Calculated properties

Q: What does GGA-PBEsol give for Mg2AuGa2 in C2/m?
A: The density of states within about 0.4 eV of the Fermi level is 0.299 states/eV per atom.

Task: estimate the SCAN+rVV10 result for a (001)-oriented slab of V$_2$W$_5$ (slab thickness ca. 14 Å, Miller indices {310} referred to the underlying cubic lattice).
Answer: work function 4.02 eV